Simulation summary

| Formula | Symmetry | Theory | Result |
|---|---|---|---|
| Y5Ir2Zn | I4/mcm | r2SCAN | bulk modulus 65 GPa |
| HoNi4B | P6/mmm, #191 | r2SCAN | width of hyperbolic range 0.00 eV; mean interband ε2 from 800 to 2500 nm 46 |